First-principles data

| Formula | Space group | Case | Method | Result |
|---|---|---|---|---|
| rhombohedral Ru(11-20) surface | R-3m | 6.7 Å thin film | DFT (LDA) | density of electronic states g(E) within roughly 0.2 eV on either side of the Fermi level 1.302 states/eV per atom |
| orthorhombic Bi2Ti(100) surface | Fddd | 7.2 Å thin film | PET-MAD-S 1.6 (machine-learned potential) | surface energy per unit area 0.77 J/m^2 |
| tetragonal GaIn2Mg(110) surface | I-4m2 | 8.8 Å thin film | DFT-PBEsol | surface energy per unit area 0.64 J/m^2 |
| Ti8PbSi3N4 | R-3m | - | DFT-PBEsol | density of electronic states g(E) within roughly 0.4 eV on either side of the Fermi level 0.692 states/eV per atom; Hill shear modulus 44.32 GPa; Young's modulus (Voigt–Reuss–Hill average) 122.5 GPa; elastic tensor component C11 252.3 GPa; elastic tensor component C12 133.9 GPa; elastic tensor component C13 116.8 GPa |
| tetragonal Sn7Ni5 | I4mm | Bi-on-Sn substitution (site 3 of 3), site fraction 1/21 | DFT-PBEsol | ΔE_sub 0.85 eV |
| trigonal Al2InScN4 | P3m1 | - | DFT-HSE06 | computed widest DOS gap near the Fermi level EF 2.194 eV; computed E_gap (HOMO-LUMO) 2.194 eV |
| orthorhombic GaTa3C | Cmcm | Hf-on-Ta substitution (15-fold site), site fraction 1/18 | r²SCAN+SOC | density of electronic states g(E) within roughly 0.4 eV on either side of the Fermi level 0.333 states/eV per atom |
| Al2GaNiPd2Hf3 | - | (010)-oriented film, film thickness ca. 12 Å, Miller–Bravais indices {10-10} in the underlying hexagonal lattice | HSE12 | WF 4.16 eV |